When a Ba4SbBr5(010) slab in C2/m, #12 (9.8 Å thick layer) is calculated with r2SCAN, the ionization potential (IP) is 4.07 eV.
When Pb2ClF5 in I4mm, #107 is calculated with HSE06, the ρ_calc is 4.587 g/cm^3, the mean nearest-neighbor separation is 2.169 Å, the lattice constant a is 6.266 Å, the lattice constant c is 10.05 Å, the average distance from F to the nearest atom is 2.091 Å and the average distance from Cl to the nearest atom is 2.413 Å.
When a substitutional tantalum impurity at the scandium site in AgScY2 in P4/mmm, #123 (substituted fraction x = 1/8) is calculated with MS-PBEl (remark: doubtful: it includes the strain energy of another functional's geometry), the substitutional energy is 0.91 eV.
We ran PET-OMat-S (machine-learned potential) on a substitutional gallium impurity at the aluminum site (next to 2 Al, 4 B and 8 Ru) in Al3Ru4B2 in P4/mmm, #123 (substituted fraction x = 1/12) and found that its substitutional energy is 1.30 eV.